hydrogen-covered germanium (001) 2×1 surface, neutral In atom on Ge's site, lateral cell area of 1.28 nm²
functional: r²SCAN+rVV10
average bond length between an In atom in the sixth atomic layer and its host neighbors: 2.56 Å
mean In–host bond length in the ninth atomic layer: 2.56 Å
mean In–host bond length in the top atomic layer, without that site's H: 2.59 Å

clean Si(001)-2×1 at an in-plane strain of +3.0%, neutral In atom on Si's site, lateral cell area of 2.51 nm²
functional: r²SCAN+rVV10
remark: a bare dimer is flat rather than buckled in some state; on this stretched face a flat dimer may be lower; the reference has a trapped carrier, so it depends on that one's depth
⟨d(In–host)⟩ for the bonds of In in the top atomic layer: 2.57 Å
mean In–host bond distance at a third-layer site between the dimer rows: 2.57 Å
average bond length between an In atom in the sixth atomic layer and its host neighbors: 2.56 Å